Simulation summary

r²SCAN run on NiNb2Si2 (space group Immm) finished: states at the Fermi level = 0.24 per eV per atom
r²SCAN run on Al2TbGe2 (space group P-3m1) finished: shear modulus = 40.7 GPa, Young's modulus = 104 GPa, Poisson ratio = 0.28, density = 5.74 g/cm³, hydrostatic bulk modulus = 79.1 GPa, universal anisotropy index = 1.1
r²SCAN run on ZrP2 (space group I4/mcm) finished: width of hyperbolic range = 0.00 eV, mean interband ε2 from 800 to 2500 nm = 7.0
r²SCAN run on ZrVCo (space group Imma) finished: absorption of a small sphere in water (400 to 700 nm) = 11 μm²/μm³, absorption of a small sphere in water (700 to 1350 nm) = 3.2 μm²/μm³